Simulation summary

[DFT (r2SCAN)] WAg (Pmma): D(E) averaged from about 0.2 eV below to about 0.2 eV above EF = 0.657 states/eV per atom, average Fermi velocity = 4.609 10⁵ m/s
[HSE06@PBE] W3MoS7Te, nanosheet: calculated minimum direct band gap = 2.169 eV
[DFT (LDA)] MnFe2Pt4Ni5 (Pmm2), +2% biaxial strain in the (100) plane, other dimensions held: average nearest-neighbour interatomic distance = 2.565 angstrom, smallest first-neighbour distance of iron = 2.525 angstrom, longest center-to-vertex distance in the Fe coordination polyhedron = 2.719 angstrom
[DFT-PBEsol] KCuCrN2 (P-4m2), on the lattice of KCuWN2: average nearest-neighbour interatomic distance = 2.189 angstrom, mean distance between the chromium site and the 4 closest atoms = 2.012 angstrom